With harmonic transition-state theory on optB88-vdW//rev-vdW-DF2, we obtain for SiH2I2* → SiH2I* + I* on the Si-terminated (10-11) surface of hexagonal MoSi2 (remark: the same calculation in rev-vdW-DF2 missed its lab check on barriers; the surface itself rearranges) a log10 of the forward rate constant in s⁻¹ (200 °C) of 8.3, a log10 of the forward rate constant in s⁻¹ (300 °C) of 9.0, a log10 of the forward rate constant in s⁻¹ (400 °C) of 9.5, a log10 of the backward rate constant in s⁻¹ (300 °C, per site at unit coverages) of -1.2 and a log10 of the reaction probability per collision from the gas (300 °C) of -1.8.
With rev-vdW-DF2, we obtain for the elementary step CH3N(C)CH2CH2N(C)CH3* → CH3N(C)CH2CH2N(C)CH2* + H* at the Al/Co-terminated (110) surface of CoAl (remark: this method missed its lab check) an activation barrier from the adsorbed reactant of 1.29 eV.
With DFT-LDA, we obtain for the 8-formula-unit anatase TiO2 cell containing 2 Nd_Ti and 1 oxygen vacancy (V_O) (most stable of the configurations tested, unstressed P1 structure, axes as in ideal anatase with a ≤ b, single-domain constant-strain values at 0 K) (remark: the same calculation in r2SCAN+rVV10 missed its lab check; the anatase cell is probably only metastable; the anatase cell is partly reconstructed) a mean static permittivity of 18.3, a static permittivity along a of 21.2, a static permittivity along b of 18.5 and a static permittivity along c of 15.1.
With LAK, we obtain for Hf3Ni4Ge4 [Immm, No. 71] (r2SCAN-relaxed structure, a < b < c) a product ρλ of resistivity and mean free path (constant mean free path, along a) of 28.5 ×10⁻¹⁶ Ω m², a product ρλ of resistivity and mean free path (constant mean free path, along b) of 40.6 ×10⁻¹⁶ Ω m², a product ρλ of resistivity and mean free path (constant mean free path, along c) of 57.8 ×10⁻¹⁶ Ω m² and a product ρλ of resistivity and mean free path (constant mean free path, from the conductivity's mean over directions) of 39.0 ×10⁻¹⁶ Ω m².
With LAK ΔSCF on r2SCAN geometries, we obtain for an O atom (of a hydroxyl; neighbours In at 2.31 Å (which has 6 O), In at 2.32 Å (6 O), In at 2.49 Å (6 O); H at 0.970 Å; 0.97 Å from the defect) at interstitial H (charge -1; as a hydroxyl; nearest metals In at 2.6 Å, In at 2.7 Å, In at 2.7 Å, In at 2.8 Å and In at 2.9 Å) in In2O3 with an amorphous structure (remark: a learned potential made the glass; it may ionize in a larger cell; metals trap two of the electrons, and in HSE06 such forms are almost never as stable as charge +1; without the cell's charged background, about 0.2 eV higher per unit of positive charge) a core-level O 1s binding-energy shift (relative to its element's mean in the defect-free film) of 1.51 eV.
Calculations on the point defect B_Ga in zinc-blende GaAs (charge q = 0, n_def = 1×10²⁰ cm⁻³) with r2SCAN + T-matrix and Boltzmann transport (remark: this method missed its lab check) yield a lattice thermal conductivity at 200 K of 44.8 W/(m K), a lattice thermal conductivity at 400 K of 23.6 W/(m K) and a lattice thermal conductivity at 600 K of 15.8 W/(m K).
With r2SCAN ΔSCF, we obtain for the C_N–C_Si complex in β-Si3N4 [P63/m, No. 176] (charge +1, on the N site with 3 Si at 1.73 Å, atom: C with 3 N at 1.50 to 1.55 Å and 1 C at 1.68 Å, part of the defect) (remark: such values missed their lab check) a core-level C 1s binding-energy shift (relative to C on Si's site at charge 0) of -0.20 eV, an initial-state part of the C 1s shift (relative to C on Si's site at charge 0) of -0.07 eV and a final-state (screening) part of the C 1s shift (relative to C on Si's site at charge 0) of -0.13 eV.
Calculations on Heusler ScCu2In with RPBE + Boltzmann transport with electron-phonon scattering (remark: the same calculation in r2SCAN missed its lab check) yield a phonon-limited resistivity at 295 K of 15.7 μΩ cm and an electron mean free path at 295 K, as ρλ over the phonon-limited resistivity of 8.72 nm.
Calculations on the point defect F_C in 3C-SiC [F-43m, No. 216] (3C polytype, charge +2, spin 1/2, about C3v symmetry, nucleus: C with 4 Si at 1.88 to 1.89 Å, 3.57 Å from the atom with the most spin, mean of 3 alike) with PBEsol on HSE06 geometries (remark: probably depends on the cell's size) yield an isotropic ¹³C hyperfine coupling a of 11.0 MHz, an axial ¹³C hyperfine coupling b (A∥ = a + 2b) of 0.06 MHz and a net spin on the atom (in its Voronoi cell) of 0.002 electrons.
With HSE06+rVV10 on r2SCAN+rVV10 geometries, we obtain for single Re atom on a freestanding h-BN sheet, one layer thick, with a divacancy (remark: the same calculation in r2SCAN+rVV10 missed its lab check; a second code binds it more weakly) a binding energy (at its deepest site, against the free atom, positive if bound) of 8.63 eV and an energy relative to the free atom (at the transition state for passing through) of -7.88 eV.
Calculations on the point defect Sr_Zr in monoclinic ZrO2 (q = -2) with r2SCAN meta-GGA (remark: such values missed their lab check) yield an initial-state O 1s binding-energy shift from the perfect crystal (one atom 3.6 Å from the defect's centre) of -0.35 eV and an initial-state O 1s binding-energy shift from the perfect crystal (one atom 4.7 Å from the defect's centre) of -0.58 eV.
With LAK on r2SCAN geometries, we obtain for an O atom (bonded to 1 In, 2 Ga and 1 Zn at 1.88 to 2.29 Å) in InGaZnO4 with an amorphous structure (no defects, quench #7) (remark: such values missed their lab check; a learned potential made the glass) a quadrupole coupling C_Q of ¹⁷O of -2.91 MHz.